DFT results

| Formula | Space group | System | Method | Remark | Result |
|---|---|---|---|---|---|
| InAlS3 | C2/m | neutral Al_{i}, 30 atoms per supercell | r²SCAN+D3(BJ) | - | total spin magnetic moment of the cell 1 μB; largest local spin magnetic moment μ_spin 0.114 μB |
| Ba2AuInO4 | P4/mmm | neutral Au vacancy, 32-atom cell | GGA-PBEsol | doubtful: the moment doesn't fit the electron count, so bands are partly filled on this k-mesh | total spin magnetic moment of the cell 0.778 μB; largest local spin magnetic moment μ_spin 0.145 μB |
| MnAl (manganese aluminum) | Pm-3m | - | GGA-PBEsol | doubtful | total spin magnetic moment of the cell 29.55 μB |
| InP (indium(III) phosphide) | - | Na_{In}, 1 out of 16 | GGA-PBEsol | doubtful: the moment doesn't fit the electron count, so bands are partly filled on this k-mesh | total spin magnetic moment of the cell 0.889 μB; largest local spin magnetic moment μ_spin 0.066 μB |
| Fr2NaRhF6 | Fm-3m | S_{F}, 1 out of 18 | r²SCAN | doubtful | total spin magnetic moment of the cell 0.333 μB; largest local spin magnetic moment μ_spin 0.169 μB |
| KBe4As3 | P4/mmm | neutral V_{K}, 32 atoms per supercell | r²SCAN | doubtful | total spin magnetic moment of the cell 0.329 μB; largest local spin magnetic moment μ_spin 0.021 μB |
| CuC2N3 (copper(I) dicyanamide) | Cmcm | Se_{N} (next to 1 C), 1 out of 24 | BLYP+D3(BJ) | - | total spin magnetic moment of the cell 1 μB; largest local spin magnetic moment μ_spin 0.521 μB |
| CrOF3 (chromium oxide trifluoride) | P41 | neutral V_{O}, 40 atoms per supercell | r²SCAN+rVV10 | - | total spin magnetic moment of the cell 10 μB; largest local spin magnetic moment μ_spin 2.387 μB |
| KMnF2Cl2 | C2/m | neutral V_{K}, 24 atoms per supercell | r²SCAN+rVV10 | not the ground state | total spin magnetic moment of the cell 15 μB; largest local spin magnetic moment μ_spin 3.252 μB |
| Li8N2Te | I41md | Bi substituting for Te, 1 in 4 | optPBE-vdW | doubtful: the moment doesn't fit the electron count, so bands are partly filled on this k-mesh | total spin magnetic moment of the cell 0.562 μB; largest local spin magnetic moment μ_spin 0.079 μB |
| Mg2SiO4 (magnesium orthosilicate) | P-3m1 | In_{Si}, 1 out of 6 | r²SCAN+rVV10 | - | total spin magnetic moment of the cell 1 μB; largest local spin magnetic moment μ_spin 0.217 μB |
| K4CdBr6 | R-3c | neutral Cu interstitial, 44-atom cell | DFT-LDA | doubtful: the moment doesn't fit the electron count, so bands are partly filled on this k-mesh | total spin magnetic moment of the cell 0.750 μB; largest local spin magnetic moment μ_spin 0.329 μB |
| ordered Ga0.4Al0.6N | I-4m2 | Pb_{Al} (site 1 of 2), 1 out of 15 | rVV10 | - | total spin magnetic moment of the cell 0.925 μB; largest local spin magnetic moment μ_spin 0.133 μB |
| InMn2GaO6 | R3 | neutral Ga-on-Mn antisite (site 1 of 2), 40-atom cell | r²SCAN | - | total spin magnetic moment of the cell 28 μB; largest local spin magnetic moment μ_spin 4.095 μB |
| HCrO2 | Cc | neutral O vacancy (site 2 of 2), 32-atom cell | GGA-PBEsol | doubtful: it relaxed to a cell whose proportions differ from the given one's by over 8% | total spin magnetic moment of the cell 0.000 μB; largest local spin magnetic moment μ_spin 2.611 μB |
| stillwellite-type barium borophosphate | - | N_{O} (next to 1 B and 1 P), 1 out of 15 | GGA-PBEsol | - | total spin magnetic moment of the cell 1 μB; largest local spin magnetic moment μ_spin 0.369 μB |
| In2Al5As6Sb | Cm | neutral V_{As} (site 1 of 6), 42 atoms per supercell | EV93 | doubtful | total spin magnetic moment of the cell 1.003 μB |
| zinc silicate phase II | - | Ru_{Zn}, 1 out of 16 | r²SCAN+rVV10 | doubtful: a missing or small moment may come from starting with too little spin, or none | total spin magnetic moment of the cell 2 μB; largest local spin magnetic moment μ_spin 1.359 μB |
| C40 chromium disilicide | - | Be_{Si}, 1 out of 18 | r²SCAN | - | total spin magnetic moment of the cell 1.966 μB; largest local spin magnetic moment μ_spin 0.497 μB |
| KMgCuS2 | P-1 | As substituting for S, 1 in 12 | DFT-LDA | - | total spin magnetic moment of the cell 1 μB; largest local spin magnetic moment μ_spin 0.371 μB |
| SbTeBr | C2/m | Bi substituting for Te, 1 in 12 | r²SCAN+D3(BJ) | doubtful: the moment doesn't fit the electron count, so bands are partly filled on this k-mesh | total spin magnetic moment of the cell 0.611 μB; largest local spin magnetic moment μ_spin 0.106 μB |
| Cd3O2S | Cc | As substituting for S, 1 in 6 | DFT-LDA | - | total spin magnetic moment of the cell 0.936 μB; largest local spin magnetic moment μ_spin 0.410 μB |
| Li4Ca2MgSi2N6 | C2/m | Bi_{Si}, 1 out of 4 | rMS-RPBEl | - | total spin magnetic moment of the cell 1 μB; largest local spin magnetic moment μ_spin 0.228 μB |
| Sr2SnO4 (strontium orthostannate) | Cmce | Mn_{Sn}, 1 out of 4 | r²SCAN+rVV10 | - | total spin magnetic moment of the cell 3 μB; largest local spin magnetic moment μ_spin 2.638 μB |